Simulation summary

Calculations on an O atom (bonded to C and Co; one of 6 alike) of gaseous tris(acetylacetonato)cobalt (Co(acac)3) (isolated molecule) with r²SCAN ΔSCF on r²SCAN+rVV10 geometries yield a core-level O 1s binding energy (from the vacuum level, calibrated to one measured line) of 536.64 eV, a core-level O 1s binding-energy shift (relative to O bonded to 2 H in gaseous H2O) of -3.26 eV, an initial-state part of the O 1s shift (relative to O bonded to 2 H in gaseous H2O) of -0.23 eV and a final-state (screening) part of the O 1s shift (relative to O bonded to 2 H in gaseous H2O) of -3.03 eV.
Calculations on the gas-phase dissociative electron attachment e⁻ + Si(NH2)(OMe)2 → Si(NH2)(OMe)⁻ + OCH3 with r²SCAN-D4//ωB97X-D3(BJ) (remark: not checked against measurements) yield a thermochemical threshold energy at 0 K of 3.18 eV.
Calculations on a C atom (in C6H19AlN3; bonded to 3 H and N; C-N 1.45 Å; one of 4 alike) of reacted Al(NMe2)3 (turned into C6H19AlN3 (with H from the slab, on Al and O)) on Al2O3 (amorphous, 7.2 surface OH per nm²) (coverage 0.90 per nm²) with r²SCAN+rVV10 (remark: one small patch, and a learned potential made the glass; the surface is metastable, as it has a lower form; other products may be lower) yield a shortest bond length C-H of 1.09 Å, a longest bond length C-H of 1.11 Å and a height above the adsorbate-free surface's top heavy atom of 2.4 Å.
With RPBE//rev-vdW-DF2, we obtain for the reaction Ir(EtCp)(cod)(g) + AlH3(N(CH3)3)(g) → IrAl(s) + cyclo[C(CHCH3)CHCHCHCH](g) + 5 C2H4(g) + HCN(g) + 2 H2(g) (cod: 1,5-cyclooctadiene) (remark: this method missed its lab check, putting depositions too far uphill) an electronic reaction energy of 1.47 eV, a reaction free energy with each gas at 1 bar (200 °C) of -4.65 eV, a reaction free energy with each gas at 1 bar (300 °C) of -5.79 eV and a reaction free energy with each gas at 1 bar (400 °C) of -6.92 eV.